Computed values

crystal & case & functional & remark & result \\
\hline
amorphous In-Zn oxide (In:Zn = 2:1) & O atom (neighbours In at 2.02 Å (which has 4 O), In at 2.08 Å (5 O), In at 2.32 Å (6 O), In at 2.44 Å (6 O); 2.48 Å from the defect) at an O vacancy (charge +2; the missing O was bonded to 3 In; nearest metals In at 2.3 Å, In at 2.3 Å, In at 2.4 Å, Zn at 3.1 Å and In at 3.6 Å) & HSE06 on r²SCAN geometries & such values missed their lab check; a learned potential made the glass & C_Q(¹⁷O) -2.74 MHz; EFG tensor asymmetry 0.76 \\
a-Ga-Zn-O (cation ratio Ga:Zn = 1:2) & O atom (bonded to 1 Ga and 2 Zn; 2.66 Å from the defect) at interstitial H (charge -1; as H on metal; nearest metals Ga at 1.6 Å, Zn at 1.7 Å, Zn at 2.8 Å, Ga at 3.1 Å and Zn at 3.4 Å) & LAK on r²SCAN geometries & such values missed their lab check; a learned potential made the glass; usually not the lowest form at this charge; includes a lasting rearrangement of the glass & C_Q(¹⁷O) 4.61 MHz \\
amorphous In-Ga-Zn oxide (In:Ga:Zn = 4:1:1) & O atom (bonded to 4 In; to 3 In without the defect; 3.14 Å from the defect) at interstitial H (charge +1; as a hydroxyl; nearest metals Ga at 2.7 Å, In at 2.7 Å, In at 2.8 Å, In at 2.9 Å and In at 3.0 Å) & HSE06 on r²SCAN geometries & such values missed their lab check; a learned potential made the glass; includes a lasting rearrangement of the glass & C_Q(¹⁷O) 2.58 MHz \\
amorphous Ga-Zn oxide (Ga:Zn = 2:1) & O atom (bonded to 2 Ga and 1 Zn; to 2 Ga without the defect; 3.61 Å from the defect) at an O vacancy holding two H (charge +2; as one H on metal and a hydroxyl; the missing O was bonded to 2 Ga and 1 Zn; nearest metals Ga at 1.8 Å, Ga at 1.9 Å, Zn at 3.2 Å, Ga at 3.4 Å and Ga at 3.5 Å) & r²SCAN & such values missed their lab check; a learned potential made the glass & C_Q(¹⁷O) 6.31 MHz; EFG tensor asymmetry 0.35 \\
non-crystalline In–Ga–Zn oxide with [In]:[Ga]:[Zn] = 1:3:6 & O atom (bonded to 1 In, 1 Ga and 1 Zn at 1.82 to 2.08 Å), melt-quench model no. 7, without defects & r²SCAN with semicore states & such values missed their lab check; a learned potential made the glass & C_Q(¹⁷O) 5.01 MHz \\
a-In-Ga-O (cation ratio In:Ga = 2:1) & O atom (bonded to 4 In; 3.57 Å from the defect) at interstitial H (charge +1; as a hydroxyl; nearest metals In at 2.5 Å, Ga at 2.6 Å, In at 2.6 Å, Ga at 2.8 Å and In at 2.8 Å) & HSE06 on r²SCAN geometries & such values missed their lab check; a learned potential made the glass & C_Q(¹⁷O) -3.13 MHz \\
a-Ga-Zn-O (cation ratio Ga:Zn = 1:5) & O atom (bonded to 1 Ga and 2 Zn at 1.87 to 1.95 Å), melt-quench model no. 7, without defects & LAK on r²SCAN geometries & such values missed their lab check; a learned potential made the glass & C_Q(¹⁷O) 4.32 MHz \\
a-In-Zn-O (cation ratio In:Zn = 5:1) & O atom (bonded to 2 In and 1 Zn; 1.56 Å from the defect) at interstitial H (charge -1; as a hydroxyl; nearest metals Zn at 2.3 Å, Zn at 2.6 Å, In at 2.7 Å, In at 2.7 Å and In at 3.0 Å) & LAK on r²SCAN geometries & such values missed their lab check; a learned potential made the glass; it may ionize in a larger cell; metals trap two of the electrons, and in HSE06 such forms are almost never as stable as charge +1; includes a lasting rearrangement of the glass; the sign means little, as η is near 1 & C_Q(¹⁷O) 3.16 MHz \\
amorphous In-Ga-Zn oxide (In:Ga:Zn = 2:3:1) & O atom (bonded to 1 In, 1 Ga and 1 Zn; 3.64 Å from the defect) at interstitial H (charge -1; as a hydroxyl; nearest metals Ga at 2.4 Å, Ga at 2.5 Å, In at 2.6 Å, Ga at 2.8 Å and In at 3.2 Å) & LAK on r²SCAN geometries & such values missed their lab check; a learned potential made the glass; the structure isn't a minimum in HSE06; metals trap two of the electrons, and in HSE06 such forms are almost never as stable as charge +1 & C_Q(¹⁷O) 5.06 MHz \\
a-In-Zn-O (cation ratio In:Zn = 1:1) & O atom (bonded to 1 In and 3 Zn at 1.99 to 2.10 Å), melt-quench model no. 7, without defects & r²SCAN with semicore states & such values missed their lab check; a learned potential made the glass; the sign means little, as η is near 1 & C_Q(¹⁷O) 2.78 MHz \\
a-In-Ga-O (cation ratio In:Ga = 1:5) & O atom (bonded to 1 In and 2 Ga; 3.20 Å from the defect) at interstitial H (charge +1; as a hydroxyl; nearest metals Ga at 2.4 Å, Ga at 2.5 Å, Ga at 2.9 Å, In at 3.0 Å and Ga at 3.1 Å) & HSE06 on r²SCAN geometries & such values missed their lab check; a learned potential made the glass; includes a lasting rearrangement of the glass & C_Q(¹⁷O) 4.12 MHz \\
non-crystalline In–Ga–Zn oxide with [In]:[Ga]:[Zn] = 3:2:1 & O atom (bonded to 1 In and 2 Ga; 2.35 Å from the defect) at an O vacancy holding one H (charge -1; as H on metal; the missing O was bonded to 1 In, 1 Ga and 2 Zn; nearest metals Ga at 1.8 Å, Zn at 2.1 Å, In at 2.4 Å, Zn at 2.7 Å and Ga at 3.2 Å) & HSE06 on r²SCAN geometries & such values missed their lab check; a learned potential made the glass; it may ionize in a larger cell; metals trap two of the electrons, and in HSE06 such forms are almost never as stable as charge +1 & C_Q(¹⁷O) -5.14 MHz \\